1. low-density amorphous structure of InGaZnO4 at 5.24 grams per cubic centimetre, O atom (bonded to 2 In and 1 Ga; 2.98 Å from the defect) at an O vacancy holding one H (charge +1; as H on metal; the missing O was bonded to 2 Ga and 1 Zn; nearest metals Ga at 1.8 Å, Ga at 2.1 Å, Zn at 2.7 Å, In at 3.6 Å and In at 3.9 Å): LAK on r2SCAN geometries (remark: such values missed their lab check; a learned potential made the glass) quadrupole coupling C_Q of ¹⁷O 3.94 MHz